Computed values

| Crystal | Symmetry | Case | Theory | Remark | ΔE vs. Cm order [meV per atom] |
|---|---|---|---|---|---|
| FeCo3Pd | P1 | P1 order | HSE12 | doubtful: it includes the strain energy of another functional's geometry | 7.236 |
| K3NbO2SeS | Cmm2 | - | LAK | doubtful: it includes the strain energy of another functional's geometry | 1.854 |
| Ti2Nb4Ni9 | C2/m | - | r²SCAN+rVV10 | doubtful: it includes the strain energy of another functional's geometry | 3.399 |
| Co2PdPtNi5 | P-1 | P-1 ordered phase, 0% dissimilar pairs | HSEsol | doubtful: it includes the strain energy of another functional's geometry | -3.001 |
| Al2Ga2N2PAs | Pm | - | HSE06 hybrid DFT | doubtful: it includes the strain energy of another functional's geometry | -0.236 |
| Ge2Bi2Te5 | P1 | P1 order with 61% unlike pairs | LAK | doubtful: it includes the strain energy of another functional's geometry | 6.569 |
| ZrTi2Pt2NiGe3 | Imm2 | - | r2SCAN meta-GGA | - | -6.046 |
| HfZrS2Se2 | P3m1 | - | HSE06 hybrid DFT | doubtful: it includes the strain energy of another functional's geometry | 0.222 |
| Ta3WB4 | Cm | chemically ordered, Imm2 | MACE-MPA-0 (machine-learned potential) | - | 0.498 |
| Y4N2STeSe | P-1 | P-1 ordered phase, 80% dissimilar pairs | vdW-DF3-opt2 | doubtful: it includes the strain energy of another functional's geometry | 1.494 |
| AlIn3Se4 | Cm | P1 ordered phase, 0% dissimilar pairs | r²SCAN+D3(BJ) | doubtful: a label or description may not fit the structure that was computed | 8.188 |
| Hf2NbVN4 | P-1 | P-1 order with 60% unlike pairs | PET-MAD-S 1.6 (machine-learned potential) | - | -1.429 |
| TaV3B4 | Pm | - | RPA@r²SCAN | - | -4.360 |
| Mg2Y2Rh4SnSi3 | P-1 | P-1 order with 42% unlike pairs | r²SCAN+SOC | doubtful: it includes the strain energy of another functional's geometry | -5.489 |
| Mg2Cd2ZnS5 | P1 | P1 order with 50% unlike pairs | HSE06 hybrid DFT | - | 1.714 |
| K2CdGeSe3S | Cmc2_1 | - | DFT-LDA | doubtful: it includes the strain energy of another functional's geometry | -0.918 |